First-principles data

Q: What does r2SCAN+rVV10 give for CsCuCdSe2 (Cmme)?
A: The hole mass (harmonic mean over directions) is 1.188 m_e.